DFT results

Calculations on intermetallic SrPdZn2 (R-3m) with r2SCAN meta-GGA yield a mean Bader basin volume (Sr) of 21.5 Å³, a mean Bader basin volume (Pd) of 27.7 Å³ and a mean Bader basin volume (Zn) of 19.9 Å³.
With r2SCAN meta-GGA, we obtain for the lanthanum yttrium gallium oxide LaYGa2O6 (Pmc21) a mean Bader basin volume (La) of 17.0 Å³, a mean Bader basin volume (Y) of 12.2 Å³, a mean Bader basin volume (Ga) of 6.8 Å³ and a mean Bader basin volume (O) of 12.0 Å³.
Calculations on ordered W0.5Mo0.5Te0.5Se1.5 (P3m1) with r2SCAN+rVV10 yield a mean Bader basin volume (W) of 14.6 Å³, a mean Bader basin volume (Mo) of 14.7 Å³, a mean Bader basin volume (Te) of 28.0 Å³ and a mean Bader basin volume (Se) of 24.6 Å³.
With r2SCAN+rVV10, we obtain for Fr2AgSbCl6 (Fm-3m) a mean Bader basin volume (Fr) of 41.6 Å³, a mean Bader basin volume (Ag) of 18.3 Å³, a mean Bader basin volume (Sb) of 18.2 Å³ and a mean Bader basin volume (Cl) of 30.6 Å³.
With r2SCAN meta-GGA, we obtain for CsPt(PO4)2 (R-3) a mean Bader basin volume (Cs) of 37.4 Å³, a mean Bader basin volume (Pt) of 11.5 Å³, a mean Bader basin volume (P) of 2.9 Å³ and a mean Bader basin volume (O) of 15.3 Å³.
Calculations on the barium bismuth niobium oxide BaBiNbO6 (P-31c) with r2SCAN meta-GGA yield a mean Bader basin volume (Ba) of 26.4 Å³, a mean Bader basin volume (Bi) of 12.9 Å³, a mean Bader basin volume (Nb) of 9.1 Å³ and a mean Bader basin volume (O) of 16.8 Å³.
Calculations on MgSnSi4O10 (P4/ncc) with r2SCAN meta-GGA yield a mean Bader basin volume (Mg) of 5.3 Å³, a mean Bader basin volume (Sn) of 22.7 Å³, a mean Bader basin volume (Si) of 2.7 Å³ and a mean Bader basin volume (O) of 16.6 Å³.
Calculations on the thallium mercury uranium iodide Tl2HgUI6 (P1) with r2SCAN+U yield a mean Bader basin volume (Tl) of 33.3 Å³, a mean Bader basin volume (Hg) of 43.3 Å³, a mean Bader basin volume (U) of 21.9 Å³ and a mean Bader basin volume (I) of 52.1 Å³.
Calculations on the calcium bismuth platinum oxide Ca2BiPtO6 (P21/c) with r2SCAN meta-GGA yield a mean Bader basin volume (Ca) of 11.7 Å³, a mean Bader basin volume (Bi) of 15.3 Å³, a mean Bader basin volume (Pt) of 12.6 Å³ and a mean Bader basin volume (O) of 13.2 Å³.
Calculations on intermetallic Ba2Pd4InSn (P-3m1) with r2SCAN meta-GGA yield a mean Bader basin volume (Ba) of 29.2 Å³, a mean Bader basin volume (Pd) of 24.5 Å³, a mean Bader basin volume (In) of 24.7 Å³ and a mean Bader basin volume (Sn) of 26.8 Å³.
With r2SCAN+rVV10, we obtain for the cesium thallium bismuth bromide CsTl2BiBr6 (R3) a mean Bader basin volume (Cs) of 39.4 Å³, a mean Bader basin volume (Tl) of 33.9 Å³, a mean Bader basin volume (Bi) of 22.3 Å³ and a mean Bader basin volume (Br) of 42.0 Å³.
Calculations on intermetallic YMg4Ir (Pmma) with r2SCAN meta-GGA yield a mean Bader basin volume (Y) of 21.5 Å³, a mean Bader basin volume (Mg) of 13.7 Å³ and a mean Bader basin volume (Ir) of 56.3 Å³.
With r2SCAN meta-GGA, we obtain for intermetallic Sc2Zr (C2/m) a mean Bader basin volume (Sc) of 17.0 Å³ and a mean Bader basin volume (Zr) of 38.8 Å³.
With r2SCAN meta-GGA, we obtain for Fe4Co8Al3Si (R-3m) a mean Bader basin volume (Fe) of 10.6 Å³, a mean Bader basin volume (Co) of 13.7 Å³, a mean Bader basin volume (Al) of 5.2 Å³ and a mean Bader basin volume (Si) of 11.8 Å³.
With r2SCAN meta-GGA, we obtain for the calcium platinum germanide Ca3Pt4Ge4 (Immm) a mean Bader basin volume (Ca) of 13.7 Å³, a mean Bader basin volume (Pt) of 26.0 Å³ and a mean Bader basin volume (Ge) of 19.5 Å³.
With r2SCAN meta-GGA, we obtain for intermetallic CaLa2Zn9 (R-3m) a mean Bader basin volume (Ca) of 14.8 Å³, a mean Bader basin volume (La) of 23.2 Å³ and a mean Bader basin volume (Zn) of 18.8 Å³.